Relaxed structures from a DFT study of the Ga vacancy at the As core of the perfect 60° dislocation in GaAs (F-43m)

They can include metastable forms and reference structures, such as a clean host or a free molecule. Learned potentials proposed many of the starting structures, and made any amorphous part.

The defect in the dipole's cell (As288Ga287, charge -3), relaxed in r2SCAN:
575
Lattice="18.9511 -19.7375 -0.8986 22.6495 19.7375 0.508 0 0 16.0337" pbc="T T T"
As 24.808 -0.422 -0.21
As 23.007 -3.701 0.023
Ga 18.327 -2.871 0.018
Ga 25.315 -2.861 0.021
As 16.09 -3.745 0.104
As 20.684 -16.87 0.184
Ga 23.081 -16.061 0.151
Ga 16.138 -16.045 0.249
As 23.21 -13.58 0.223
Ga 25.571 -12.772 0.247
As 25.61 -10.275 0.238
Ga 20.932 -9.453 0.221
As 20.87 -6.989 0.168
As 27.956 -6.907 0.219
Ga 16.259 -6.188 0.225
Ga 23.177 -6.164 0.15
As 30.344 -3.426 0.188
As 16.289 -13.589 0.309
Ga 18.591 -12.745 0.254
As 18.627 -10.285 0.26
Ga 27.952 -9.424 0.288
Ga 30.3 -5.972 0.293
Ga 14.068 -9.485 0.366
As 14.006 -7.062 0.365
Ga 11.623 -3.021 0.4
As 11.11 -0.671 0.409
As 11.781 -10.287 0.481
Ga 32.884 -2.733 0.496
Ga 9.458 -6.329 0.58
As 40.469 -0.44 0.635
As 7.159 -7.046 0.701
As 9.429 -3.946 0.661
As 33.535 -0.318 0.709
Ga 35.938 0.433 0.662
Ga 5.188 -2.849 0.826
As 36.479 2.859 0.819
Ga 34.442 7.04 0.941
As 5.758 -0.449 1.02
Ga 8.222 0.297 0.954
Ga 1.253 0.428 0.994
Ga 32.135 3.958 1
As 8.842 2.749 1.141
As 32.13 6.352 1.05
Ga 29.813 10.286 1.149
As 29.896 3.114 1.165
Ga 27.56 7.083 1.249
Ga 11.333 3.451 1.293
As 11.318 6.013 1.274
As 13.659 9.455 1.293
As 27.521 9.501 1.255
Ga 22.975 10.286 1.349
Ga 25.336 13.598 1.323
Ga 25.447 3.744 1.418
As 18.404 6.157 1.426
As 25.312 6.19 1.358
Ga 13.644 6.934 1.35
Ga 20.709 6.986 1.415
As 20.671 9.446 1.381
Ga 16.001 10.279 1.36
As 23.033 12.74 1.372
As 16.067 12.764 1.359
Ga 18.427 13.561 1.394
As 18.635 16.022 1.447
As 25.516 16.042 1.395
Ga 21.011 16.866 1.446
As 16.246 2.841 1.498
As 23.208 2.865 1.521
Ga 18.545 3.691 1.517
As 14.441 -0.527 1.645
Ga 16.666 0.395 1.728
As 21.346 -0.434 1.786
As 28.269 -0.349 1.789
Ga 23.605 0.424 1.756
As 19.511 -3.712 2.041
Ga 21.788 -2.875 2.002
Ga 30.286 0.88 2.019
As 26.6 -3.646 2.067
Ga 14.92 -2.918 2.094
Ga 28.953 -2.755 2.128
As 17.223 -16.888 2.238
Ga 19.564 -16.035 2.194
As 19.723 -13.571 2.249
Ga 22.056 -12.747 2.224
As 22.097 -10.275 2.225
Ga 24.426 -9.45 2.229
As 17.415 -7.011 2.228
As 24.385 -6.973 2.169
Ga 19.695 -6.169 2.165
Ga 26.712 -6.124 2.197
Ga 15.189 -12.746 2.326
As 15.206 -10.311 2.349
As 29.12 -10.311 2.311
Ga 17.486 -9.461 2.269
As 31.477 -6.88 2.324
Ga 12.865 -6.282 2.391
As 12.745 -3.874 2.366
Ga 10.635 -9.521 2.509
Ga 33.856 -6.115 2.459
As 34.029 -3.637 2.503
As 10.602 -7.12 2.55
Ga 36.464 -2.863 2.559
Ga 39.386 0.412 2.647
Ga 6.075 -6.198 2.73
Ga 8.47 -3.078 2.738
As 37.007 -0.436 2.654
Ga 32.577 0.709 2.749
As 6.166 -3.77 2.818
Ga 35.467 3.769 2.841
As 35.546 6.195 2.917
As 2.291 -0.418 3.016
Ga 4.675 0.427 3.006
As 33.174 3.07 2.969
As 9.091 -0.718 3.069
As 5.225 2.858 3.088
Ga 7.671 3.618 3.124
Ga 30.994 7.108 3.08
As 30.964 9.51 3.128
Ga 28.766 3.906 3.184
As 7.765 6.114 3.172
As 28.713 6.315 3.236
Ga 10.14 6.894 3.253
As 24.112 9.457 3.346
Ga 12.487 10.33 3.278
Ga 26.393 10.312 3.274
As 26.426 12.746 3.313
As 12.658 2.706 3.353
As 26.598 2.914 3.426
As 14.872 6.123 3.38
As 21.879 6.16 3.424
Ga 17.199 6.966 3.416
Ga 24.159 7.008 3.366
As 17.178 9.443 3.373
Ga 19.505 10.264 3.385
As 19.573 12.728 3.396
Ga 21.901 13.566 3.384
As 22.102 16.022 3.444
Ga 24.438 16.891 3.409
Ga 13.129 0.247 3.533
As 19.757 2.86 3.546
Ga 14.973 3.636 3.46
Ga 22.034 3.703 3.51
Ga 27.042 0.495 3.744
As 17.869 -0.442 3.783
As 24.81 -0.425 3.798
Ga 20.136 0.413 3.757
As 23.007 -3.704 4.033
Ga 18.327 -2.877 4.026
Ga 25.316 -2.864 4.03
As 16.089 -3.746 4.113
As 20.662 -16.862 4.201
Ga 23.041 -16.03 4.193
As 23.197 -13.561 4.238
As 25.606 -10.27 4.246
Ga 20.933 -9.459 4.23
As 20.87 -6.994 4.177
As 27.955 -6.914 4.224
Ga 16.263 -6.192 4.235
Ga 23.177 -6.168 4.158
As 30.344 -3.43 4.194
Ga 16.142 -16.044 4.258
As 16.287 -13.587 4.319
Ga 25.559 -12.761 4.265
Ga 18.592 -12.748 4.263
As 18.626 -10.288 4.269
Ga 27.952 -9.432 4.294
Ga 30.299 -5.977 4.299
Ga 14.077 -9.515 4.369
As 14.021 -7.096 4.362
Ga 11.642 -3.057 4.386
As 11.792 -10.32 4.476
Ga 32.884 -2.733 4.503
As 11.131 -0.691 4.465
Ga 9.467 -6.394 4.59
As 7.154 -7.065 4.707
As 9.463 -4.012 4.694
As 40.449 -0.439 4.651
As 33.536 -0.317 4.714
Ga 35.941 0.437 4.666
Ga 5.16 -2.864 4.841
As 36.48 2.864 4.827
Ga 34.448 7.014 4.943
As 5.689 -0.446 5.046
Ga 8.102 0.323 5.009
Ga 1.218 0.438 5.027
Ga 32.134 3.95 5.006
As 32.131 6.341 5.057
As 8.806 2.732 5.16
As 29.896 3.105 5.172
Ga 29.812 10.267 5.156
Ga 11.326 3.433 5.308
As 11.31 5.994 5.29
Ga 27.558 7.075 5.257
As 13.654 9.444 5.302
As 27.517 9.493 5.263
Ga 25.327 13.589 5.333
Ga 25.447 3.739 5.425
As 18.397 6.147 5.435
As 25.31 6.185 5.365
Ga 13.643 6.921 5.362
Ga 20.704 6.979 5.423
As 20.665 9.44 5.389
Ga 15.998 10.272 5.369
Ga 22.969 10.28 5.357
As 23.024 12.736 5.38
As 16.064 12.759 5.367
Ga 18.424 13.558 5.404
As 25.494 16.039 5.404
As 16.237 2.831 5.511
As 23.207 2.861 5.527
Ga 18.543 3.681 5.528
As 18.631 16.02 5.458
Ga 21.005 16.864 5.462
As 14.367 -0.535 5.715
Ga 16.627 0.383 5.747
As 21.349 -0.439 5.79
As 28.27 -0.353 5.797
Ga 23.608 0.42 5.762
Ga 21.787 -2.88 6.011
Ga 30.289 0.873 6.028
As 19.509 -3.716 6.052
As 26.601 -3.649 6.074
Ga 14.937 -2.925 6.113
Ga 28.954 -2.758 6.134
Ga 19.56 -16.031 6.222
As 22.096 -10.274 6.239
Ga 24.425 -9.45 6.242
As 17.414 -7.015 6.239
As 24.385 -6.973 6.178
Ga 19.695 -6.173 6.175
Ga 26.713 -6.126 6.203
As 17.22 -16.886 6.252
As 19.721 -13.568 6.263
Ga 15.187 -12.746 6.341
Ga 22.054 -12.745 6.252
As 29.118 -10.313 6.319
Ga 17.484 -9.465 6.28
As 31.476 -6.882 6.331
As 12.782 -3.935 6.329
As 15.202 -10.31 6.37
Ga 12.881 -6.342 6.384
Ga 10.646 -9.584 6.505
As 10.625 -7.197 6.537
Ga 33.854 -6.117 6.467
As 34.026 -3.638 6.511
Ga 36.459 -2.863 6.569
Ga 6.06 -6.236 6.737
Ga 8.411 -3.168 6.726
As 36.998 -0.435 6.664
Ga 39.373 0.416 6.665
As 6.114 -3.807 6.827
Ga 32.579 0.708 6.758
Ga 35.467 3.772 6.854
As 35.543 6.199 6.935
As 2.277 -0.413 7.035
As 33.173 3.071 6.979
As 8.847 -0.768 7.096
Ga 4.649 0.448 7.056
As 5.206 2.872 7.107
Ga 30.991 7.093 7.087
As 30.962 9.493 7.135
Ga 7.644 3.63 7.157
Ga 28.765 3.897 7.191
As 7.758 6.121 7.181
As 28.709 6.305 7.244
Ga 10.137 6.893 7.27
Ga 12.486 10.328 7.286
Ga 26.385 10.299 7.282
As 26.411 12.732 7.323
As 12.638 2.722 7.402
As 26.596 2.91 7.434
As 14.868 6.117 7.395
As 21.878 6.156 7.431
Ga 17.199 6.961 7.427
Ga 24.157 7.002 7.373
As 17.176 9.439 7.382
As 24.106 9.45 7.354
Ga 19.505 10.262 7.395
As 19.572 12.727 7.405
Ga 21.901 13.566 7.397
Ga 24.44 16.891 7.433
Ga 14.985 3.631 7.483
Ga 22.036 3.7 7.517
As 22.104 16.022 7.457
As 19.76 2.857 7.554
Ga 13.186 0.32 7.693
As 17.877 -0.445 7.781
As 24.811 -0.428 7.804
Ga 20.143 0.411 7.756
Ga 27.042 0.492 7.751
As 23.008 -3.706 8.041
Ga 18.329 -2.879 8.04
Ga 25.317 -2.866 8.037
As 16.089 -3.752 8.13
As 20.671 -16.863 8.219
Ga 20.932 -9.457 8.241
As 20.871 -6.994 8.186
As 27.955 -6.91 8.231
Ga 16.26 -6.199 8.246
Ga 23.178 -6.169 8.167
As 30.343 -3.428 8.202
As 11.011 -0.902 8.237
Ga 16.137 -16.044 8.271
Ga 23.063 -16.046 8.255
As 16.286 -13.588 8.332
As 23.204 -13.57 8.257
Ga 25.565 -12.766 8.295
Ga 18.591 -12.747 8.277
As 18.626 -10.288 8.28
As 25.608 -10.271 8.256
Ga 27.952 -9.426 8.302
Ga 30.3 -5.975 8.306
Ga 11.635 -3.269 8.345
Ga 14.069 -9.501 8.391
As 14.009 -7.078 8.396
As 11.783 -10.304 8.512
Ga 32.885 -2.733 8.511
Ga 9.469 -6.529 8.567
As 9.452 -4.168 8.616
As 7.139 -7.098 8.713
As 40.446 -0.438 8.661
As 33.534 -0.317 8.725
Ga 35.938 0.436 8.679
As 36.477 2.863 8.838
Ga 5.181 -2.862 8.875
Ga 32.135 3.953 9.017
Ga 34.445 7.026 8.966
As 5.646 -0.423 9.094
Ga 1.215 0.44 9.056
Ga 7.997 0.423 9.099
As 32.13 6.346 9.07
As 8.786 2.786 9.193
As 29.895 3.11 9.183
Ga 29.799 10.24 9.164
As 11.306 6.014 9.31
Ga 27.554 7.063 9.265
As 13.656 9.45 9.311
As 27.506 9.477 9.27
Ga 25.333 13.596 9.348
Ga 11.339 3.464 9.377
Ga 25.445 3.735 9.434
As 18.405 6.154 9.444
As 25.305 6.18 9.373
Ga 13.645 6.929 9.379
Ga 20.711 6.984 9.431
As 20.671 9.444 9.399
Ga 16 10.275 9.378
Ga 22.975 10.284 9.368
As 23.03 12.739 9.391
As 16.065 12.762 9.375
Ga 18.424 13.559 9.413
As 25.507 16.045 9.424
As 16.252 2.842 9.527
As 23.206 2.859 9.537
Ga 18.556 3.689 9.536
As 18.629 16.021 9.466
Ga 21.001 16.865 9.473
As 14.406 -0.521 9.741
Ga 16.66 0.397 9.742
As 21.352 -0.439 9.794
As 28.269 -0.351 9.806
Ga 23.61 0.419 9.768
Ga 21.789 -2.879 10.019
Ga 30.287 0.878 10.038
As 19.511 -3.716 10.061
As 26.601 -3.647 10.083
Ga 14.908 -2.939 10.112
Ga 28.954 -2.755 10.144
Ga 19.559 -16.034 10.235
As 22.098 -10.272 10.248
As 17.415 -7.014 10.249
As 24.386 -6.972 10.187
Ga 19.695 -6.172 10.183
Ga 26.714 -6.124 10.212
As 17.219 -16.887 10.262
As 19.723 -13.57 10.273
Ga 22.057 -12.743 10.263
As 29.121 -10.292 10.326
Ga 17.484 -9.464 10.29
Ga 24.427 -9.449 10.251
As 31.478 -6.872 10.34
Ga 15.186 -12.744 10.351
As 15.202 -10.308 10.381
Ga 12.858 -6.286 10.415
As 12.726 -3.868 10.409
As 9.682 -0.886 10.363
Ga 10.637 -9.534 10.546
Ga 33.857 -6.111 10.476
As 34.027 -3.634 10.521
As 10.601 -7.134 10.598
Ga 8.586 -3.153 10.633
Ga 36.461 -2.861 10.579
Ga 6.1 -6.17 10.739
As 36.999 -0.434 10.675
Ga 39.376 0.415 10.678
As 6.228 -3.737 10.833
Ga 32.577 0.709 10.768
Ga 35.465 3.772 10.865
As 35.543 6.198 10.948
As 2.283 -0.417 11.047
As 33.172 3.071 10.989
As 5.259 2.838 11.141
Ga 30.994 7.105 11.1
Ga 4.683 0.394 11.19
Ga 28.766 3.904 11.203
As 7.773 6.117 11.2
As 30.962 9.507 11.15
Ga 7.74 3.608 11.31
As 28.712 6.314 11.255
Ga 10.136 6.922 11.294
Ga 12.49 10.341 11.295
Ga 26.402 10.321 11.29
As 26.448 12.757 11.327
As 12.669 2.755 11.43
As 26.597 2.914 11.444
As 14.885 6.141 11.404
As 21.884 6.164 11.441
Ga 17.209 6.977 11.434
Ga 24.164 7.013 11.382
As 17.184 9.452 11.39
As 24.12 9.463 11.363
Ga 19.511 10.269 11.403
As 19.576 12.732 11.413
Ga 21.904 13.569 11.405
Ga 24.435 16.897 11.447
Ga 14.984 3.657 11.487
Ga 22.04 3.707 11.527
As 22.102 16.023 11.464
As 19.765 2.863 11.565
Ga 13.147 0.299 11.666
As 17.889 -0.437 11.784
As 24.811 -0.425 11.813
Ga 20.151 0.416 11.759
Ga 27.043 0.496 11.761
As 23.009 -3.703 12.05
Ga 18.322 -2.875 12.041
Ga 25.317 -2.863 12.047
As 16.082 -3.747 12.132
As 20.675 -16.868 12.225
Ga 23.071 -16.047 12.233
Ga 20.933 -9.454 12.249
As 20.871 -6.991 12.195
As 27.956 -6.905 12.242
Ga 23.179 -6.167 12.176
As 30.343 -3.424 12.212
Ga 16.137 -16.043 12.28
As 16.287 -13.587 12.34
As 23.21 -13.569 12.262
Ga 25.573 -12.759 12.294
Ga 18.591 -12.746 12.284
As 18.627 -10.287 12.288
As 25.61 -10.266 12.266
Ga 27.953 -9.42 12.313
Ga 16.258 -6.192 12.252
Ga 30.3 -5.971 12.316
Ga 14.068 -9.491 12.397
As 14.006 -7.068 12.402
Ga 11.62 -2.993 12.434
As 11.024 -0.622 12.353
As 11.785 -10.3 12.524
Ga 32.883 -2.731 12.521
Ga 9.454 -6.303 12.612
As 7.16 -7.034 12.727
As 9.431 -3.908 12.736
As 40.451 -0.438 12.674
As 33.534 -0.316 12.735
Ga 35.937 0.437 12.689
As 36.477 2.863 12.848
Ga 5.157 -2.794 12.859
As 5.97 -0.526 12.994
Ga 32.134 3.955 13.027
Ga 34.444 7.03 12.975
Ga 1.226 0.429 13.065
As 32.13 6.348 13.08
As 8.951 2.568 13.183
As 29.895 3.111 13.193
Ga 29.817 10.295 13.174
Ga 11.252 3.54 13.336
As 11.347 6.072 13.308
Ga 27.562 7.087 13.274
As 13.67 9.478 13.32
As 27.525 9.507 13.28
Ga 25.337 13.588 13.348
Ga 25.449 3.746 13.443
As 25.315 6.194 13.382
Ga 13.662 6.968 13.382
Ga 20.712 6.988 13.441
As 20.672 9.447 13.407
Ga 16.01 10.292 13.386
Ga 22.975 10.284 13.375
As 23.034 12.735 13.396
As 16.072 12.774 13.385
Ga 18.43 13.566 13.421
As 25.519 16.022 13.411
As 16.255 2.855 13.531
As 23.21 2.866 13.546
Ga 18.554 3.698 13.546
As 18.408 6.161 13.452
As 18.634 16.025 13.476
Ga 21.007 16.867 13.482
As 14.46 -0.505 13.7
Ga 16.684 0.413 13.75
As 21.352 -0.433 13.803
As 28.268 -0.349 13.817
Ga 23.61 0.425 13.777
Ga 21.786 -2.874 14.025
Ga 30.286 0.878 14.048
As 19.508 -3.711 14.065
As 26.601 -3.645 14.093
Ga 14.919 -2.911 14.122
Ga 19.56 -16.033 14.231
As 24.386 -6.97 14.197
Ga 19.693 -6.168 14.19
Ga 26.713 -6.122 14.223
Ga 28.954 -2.754 14.154
As 17.22 -16.888 14.268
As 19.724 -13.569 14.278
Ga 22.058 -12.742 14.26
As 22.098 -10.271 14.255
As 29.122 -10.291 14.338
Ga 17.484 -9.461 14.296
Ga 24.428 -9.447 14.259
As 17.414 -7.011 14.255
As 31.479 -6.87 14.35
Ga 15.186 -12.74 14.357
As 15.202 -10.303 14.385
Ga 12.86 -6.256 14.415
As 12.739 -3.843 14.405
Ga 10.632 -9.5 14.538
Ga 33.857 -6.11 14.485
As 34.027 -3.633 14.529
As 10.598 -7.096 14.582
Ga 36.46 -2.862 14.587
As 36.999 -0.436 14.682
Ga 39.374 0.414 14.684
Ga 6.092 -6.158 14.759
As 6.19 -3.735 14.825
Ga 8.457 -2.844 14.782
Ga 32.576 0.709 14.777
As 9.187 -0.487 14.909
Ga 4.808 0.36 14.942
Ga 35.465 3.773 14.873
As 2.356 -0.426 15.029
As 33.173 3.071 14.997
As 35.544 6.199 14.955
As 5.292 2.823 15.096
Ga 7.777 3.595 15.07
Ga 30.994 7.118 15.106
Ga 28.766 3.911 15.21
As 7.782 6.107 15.194
As 30.964 9.521 15.155
As 28.714 6.321 15.262
Ga 10.142 6.921 15.281
Ga 12.49 10.343 15.305
Ga 26.401 10.326 15.301
As 26.443 12.76 15.339
As 12.653 2.738 15.361
As 14.881 6.136 15.407
As 21.885 6.166 15.449
Ga 17.203 6.975 15.443
Ga 24.164 7.015 15.391
As 17.184 9.451 15.398
As 24.12 9.464 15.371
Ga 19.511 10.27 15.411
As 19.58 12.734 15.421
Ga 21.909 13.571 15.41
Ga 24.462 16.897 15.43
As 26.598 2.919 15.452
Ga 14.963 3.645 15.489
Ga 22.039 3.709 15.536
As 22.119 16.024 15.468
Ga 13.12 0.27 15.577
As 19.765 2.865 15.573
As 17.894 -0.435 15.798
Ga 20.153 0.418 15.774
Ga 27.04 0.499 15.77
